DFT results

1. InBi2SbTe6, nanosheet: r²SCAN lattice parameter a 4.347 Å, b-axis length 7.538 Å, distance between the outermost atomic planes 7.427 Å
2. MoWS2Te2 (P-6m2, hexagonal), neutral S vacancy defect (Vac_S), 24 atoms per supercell: PBE0 calculated largest spacing between adjacent energy levels near the Fermi level 0.589 eV, calculated E_gap (HOMO-LUMO) 0.589 eV, net magnetic moment of the simulation cell (spin only) 0.003 μB, largest on-site spin moment 0.006 μB
3. AlIn2P2Sb (Imm2, orthorhombic), neutral P vacancy defect (Vac_P) (next to 2 Al and 2 In), 30-atom host supercell, chemical potentials taken from the elemental phases: PET-OMat-S (machine-learned potential) formation enthalpy 2.73 eV
4. IrWO6 (P4/mmm, tetragonal), neutral O vacancy defect (Vac_O) (next to 2 Ir), 32 atoms per supercell: r²SCAN mean outward NN displacement Δr around the defect 0.176 Å, largest atomic shift in the host crystal 0.176 Å
5. zinc blende magnesium selenide: HSE06@PBE calculated Eg 3.56 eV; vs experiment: band gap 4.0 eV (zincblende)
6. GeSSe, I substituting for Se in a sheet, 1 in 12: GGA-PBE lattice parameter a 3.546 Å, distance between the outermost atomic planes 3.606 Å, average of the 3 shortest interatomic distances from the doping site 3.132 Å, relative variation of the area per atom 0.639 %
7. SnOS (P213): HSE06@PBE calculated largest spacing between adjacent energy levels near the Fermi level 0.846 eV, calculated E_gap (HOMO-LUMO) 0.846 eV
8. nickel (Fm-3m, cubic), (111) facet, 16.0 Å slab: GGA-PBEsol workfunction 5.21 eV; vs experiment: work function 5.3 eV ((111) face)
9. AlIn2N3 (P3m1, trigonal), neutral In vacancy defect (Vac_In) (site 1 of 2), 24 atoms per supercell: LAK net magnetic moment of the simulation cell (spin only) 3 μB, largest on-site spin moment 0.578 μB
10. B2CTe (R3m, rhombohedral): rVV10 E_form 0.78 eV/atom
11. zirconium sulfocarbide MAX phase, neutral Zr vacancy defect (Vac_Zr), 32-atom host supercell, chemical potentials taken from the elemental phases: LDA (remark: doubtful: it includes the strain energy of another functional's geometry) formation enthalpy 5.45 eV
12. yttrium(III) nitride, slab model of the (001) surface, around 15 angstroms thick, outermost yttrium swapped out for lanthanum: GGA-PBEsol mean nearest-neighbor separation 2.384 Å, distance between the outermost atomic planes 12.42 Å, substituent–host NN distance in the slab 2.443 Å